Calculated properties

Task: estimate the DFT (PBE) result for tetragonal Ca2ScNbO6 (P4/mmm, No. 123).
Answer: E_form -2.99 eV/atom

Task: estimate the DFT-LDA result for LiFeSbO4 (Pnma) (remark: not the ground state; doubtful: it includes the strain energy of another functional's geometry).
Answer: E_form -1.50 eV/atom

Task: estimate the DFT (PBEsol) result for monoclinic Ag2Ta8O21 (C2/m, No. 12).
Answer: E_form -2.63 eV/atom

Q: What does PET-OMAD-S (machine-learned potential) give for tetragonal Li2HCl (P4/mbm, No. 127)?
A: The E_form is -0.90 eV/atom.

Q: What does MACE-MPA-0 (machine-learned potential) give for orthorhombic YFe2CoH6 (Amm2, No. 38) (remark: doubtful: it relaxed to a cell whose proportions differ from the given one's by over 8%)?
A: The E_form is -0.13 eV/atom.

Task: estimate the r2SCAN meta-GGA result for hexagonal Sc2Ni2N3Cl3 (P-6m2, No. 187) (remark: doubtful: it includes the strain energy of another functional's geometry).
Answer: E_form -0.81 eV/atom

Task: estimate the r2SCAN meta-GGA result for tetragonal Ba3HfSn2O9 (P4/mmm, No. 123).
Answer: E_form -2.95 eV/atom

Task: estimate the rSCAN result for tetragonal HfZrNbN3 (I4mm, No. 107) (remark: doubtful: it includes the strain energy of another functional's geometry).
Answer: E_form -1.76 eV/atom

Q: What does DFT (PBEsol) give for monoclinic Hf4CN3 (C2/m, No. 12) (ordering with C2/m symmetry, 46% of pairs unlike)?
A: The E_form is -1.79 eV/atom.

Q: What does PET-OMAD-S (machine-learned potential) give for trigonal MgCdHgSe3 (P3m1, No. 156)?
A: The E_form is -0.65 eV/atom.

Q: What does DFT-LDA give for monoclinic CsRbI8 (Pc, No. 7)?
A: The E_form is -1.10 eV/atom.

Q: What does r2SCAN meta-GGA give for trigonal NbSi5C6 (P3m1, No. 156) (remark: doubtful: it includes the strain energy of another functional's geometry)?
A: The E_form is -0.18 eV/atom.

Task: estimate the PBE+U result for EuAlF4Cl (Pmmn).
Answer: E_form -3.68 eV/atom

Task: estimate the DFT (PBEsol) result for GaIn3O6 (Cm) (remark: doubtful: it includes the strain energy of another functional's geometry).
Answer: E_form -1.59 eV/atom

Q: What does PET-OMat-S (machine-learned potential) give for rhombohedral SrSnPCl (R3m, No. 160) (remark: doubtful: it relaxed to a cell whose proportions differ from the given one's by over 8%)?
A: The E_form is -1.28 eV/atom.

Task: estimate the DFT (PBEsol) result for trigonal InGaSb2 (P3m1, No. 156).
Answer: E_form -0.06 eV/atom

Task: estimate the RPBE result for tetragonal Ca2ZrMnBi4 (P-4m2, No. 115).
Answer: E_form -0.39 eV/atom

Q: What does r2SCAN meta-GGA give for Nb3WO8 (Cmmm)?
A: The E_form is -2.60 eV/atom.

Q: What does DFT (PBEsol) give for tetragonal V2RuFe (P4/mmm, No. 123)?
A: The E_form is -0.20 eV/atom.

Q: What does DFT (PBEsol) give for HfVO4 (P-421m) (spins ferromagnetic)?
A: The E_form is -2.99 eV/atom.

Task: estimate the DFT-LDA result for hexagonal TaCrN2 (P-6, No. 174) (remark: doubtful: it includes the strain energy of another functional's geometry).
Answer: E_form -0.98 eV/atom

Q: What does DFT (PBEsol) give for Ag9InSnSb (P4mm) (remark: doubtful: it includes the strain energy of another functional's geometry)?
A: The E_form is 0.00 eV/atom.

Q: What does TPSS give for rhombohedral Li2TaNbO6 (R-3, No. 148) (remark: doubtful: it includes the strain energy of another functional's geometry)?
A: The E_form is -2.64 eV/atom.

Q: What does SevenNet-l3i5 (machine-learned potential) give for Co3PtGeSi3 (R3)?
A: The E_form is -0.48 eV/atom.